TASK run on near-interface N_C in SiO₂/4H-SiC (polar faces), 3.9 Å deep in 4H-SiC, interface 1, Si-face (0001) 4H-SiC/SiO₂ (remark: one site in one model; a metastable level in HSE06; the same calculation in HSE06 missed its lab check) finished: defect level (0/-1) above E_V of 4H-SiC = 2.61 eV